DFT results

Formula; Symmetry; Functional; Result
C6H7AgN2O2S; P21/c; r²SCAN+rVV10; "d_NN(C–H) 1.08 Å; d_NN(C–N) 1.34 Å; d_NN(O–S) 1.45 Å; d_NN(Ag–N) 2.14 Å"
Rb₃LaBr₆; P2₁/c, no. 14; r²SCAN+rVV10; atomic volume 39.6 Å³ per atom
YSc2Ga2; P4/mbm; r²SCAN; "d_NN(Sc–Ga) 2.81 Å; d_NN(Y–Ga) 3.05 Å"
Al(IO3)3; P63; r²SCAN; "elastic constant C11 92.2 GPa; elastic constant C12 20.4 GPa; elastic constant C13 31.0 GPa; elastic constant C33 38.5 GPa; elastic constant C44 27.5 GPa"
CaIn₂Bi; P4/mmm, no. 123; r²SCAN+rVV10; bulk modulus B 42 GPa
Ag₅Al₇; Amm2, no. 38; r²SCAN; "lightness (L*) 90; CIE a* -1; CIELAB yellow-blue coordinate b* 2; chroma in the CIE L*a*b* colour space 2"
C₇H₁₁NOS; P1̄, no. 2; r²SCAN+rVV10; "per-atom electron population of the occupied N(2p) states 3.7; normalized first moment of the occupied N 2p projected density of states about the VBM -5.45 eV; per-atom electron population of the occupied S(3p) states 4.1; normalized first moment of the occupied S 3p projected density of states about the VBM -2.14 eV"
Tl₂ErBr₅; C2/c, no. 15; r²SCAN+rVV10; effective mass of electrons 0.80 m_0
BaYCuCoO₅; P4/nmm, no. 129; r²SCAN+U; "per-atom electron population of the occupied Ba(5p) states 5.9; normalized first moment of the occupied Ba 5p projected density of states about the VBM -11.39 eV; per-atom electron population of the occupied Y(4d) states 1.2; normalized first moment of the occupied Y 4d projected density of states about the VBM -3.21 eV; per-atom electron population of the occupied Cu(3d) states 9.2; normalized first moment of the occupied Cu 3d projected density of states about the VBM -3.67 eV"
C₁₀H₈F₃LiN₄O; P1̄, no. 2; r²SCAN+rVV10; energy offset between the first and second valence bands 0.00 eV
BaIn2Sn3; C2/m; r²SCAN; "interband contribution to ε_2 at 3 eV 13; interband contribution to ε_2 at 5 eV 3.5"
C₁₀H₁₃ClN₄O; Cc, no. 9; r²SCAN+rVV10; formation enthalpy -0.17 eV/atom
AuScO₂; R3̄m, no. 166; r²SCAN; "d_NN(Au–O) 2.04 Å; d_NN(Sc–O) 2.12 Å"
Sc3Zn3Al2; Cmcm; r²SCAN; "per-atom electron population of the occupied Sc(3d) states 2.0; occupied Sc 3d band centre relative to E_F -1.40 eV; per-atom electron population of the occupied Zn(3d) states 9.9; occupied Zn 3d band centre relative to E_F -7.44 eV; per-atom electron population of the occupied Al(3p) states 3.1; occupied Al 3p band centre relative to E_F -2.67 eV"
Ca₂PaNpO₈; P2/m, no. 10; r²SCAN shifted to the HSE06 gap; "long-wavelength limit of the optical refractive index n_∞ 2.34; ion-clamped dielectric constant 5.46; real refractive index (589 nm) 2.52; long-wavelength Δn 0.329; birefringence Δn at 589 nm 0.432; direct optical absorption onset E_onset at 1 μm⁻¹ 2.39 eV"
TiVInC; P-6m2; r²SCAN; "unscreened Drude ħω_p 2.67 eV; minimum unscreened plasma energy over polarizations 1.86 eV; lowest plasmon energy ħω_pl 15.46 eV; solar absorptance of an opaque sample 47 %; luminous transmittance of a 10 nm thick film 22 %; bandwidth of hyperbolic dispersion 0.00 eV"